First-principles data

Within r2SCAN meta-GGA, Li2CdAl (space group F-43m) (no spin) is found to have a formation enthalpy of -0.23 eV/atom.